Computed values

r2SCAN meta-GGA gives the TiVC(110) surface (I41md) (8.5 Å thin film) a density of states within about 0.2 eV of the Fermi energy of 0.749 states/eV per atom. HSE06 hybrid DFT predicts that Cu substituting for Ru in CsCl-type TiRu (1/16 substitution) has a density of states within about 0.4 eV of the Fermi energy of 0.224 states/eV per atom. HSE03+SOC predicts that the (100) surface of NbPt2 (Immm) (5.6 Å film) has a theoretical E_g of 0.00 eV. r2SCAN+rVV10 predicts that the NbRhNi(010) surface (Amm2) (7.2 Å thin film) has a density of states within about 0.2 eV of the Fermi energy of 0.920 states/eV per atom. MS-B86bl gives Cu3Au-type Pt3In a density of states within about 0.4 eV of the Fermi energy of 0.651 states/eV per atom. r2SCAN+rVV10 gives FeBi2F8 (C2/m) a highest spin moment of any atom of 3.530 Bohr magnetons. rVV10 gives a 2D form of ZrSeTe (Cm) (1L) a cleavage energy of 0.39 J/m^2. r2SCAN meta-GGA predicts that the CoNi5Cu4(110) surface (P4/mmm) (5.2 Å thin film) has an E_surf of 2.23 J/m^2. mBEEF gives Pb substituting for In in Y6PtIn2 (P-62m) (1/6 substitution) a density of states within about 0.4 eV of the Fermi energy of 1.247 states/eV per atom. vdW-DF-cx gives Sc4In2Al2ON7 (Cm) (middle pair) (remark: doubtful: it includes the strain energy of another functional's geometry) a pairwise interaction energy ΔE_int (positive = repulsive) of 0.342 eV. HSE06 hybrid DFT gives a neutral vacant In site (site 2 of 5) in In5N2P3 (Cm) (30-atom supercell, elemental reference states) (remark: doubtful: it includes the strain energy of another functional's geometry) a defect formation energy of 2.97 eV. SevenNet-0 (machine-learned potential) predicts that Sb substituting for S (site 2 of 3) in wurtzite-stannite Cu2MnSiS4 (1/16 substitution) has a ΔE_sub of 2.06 eV.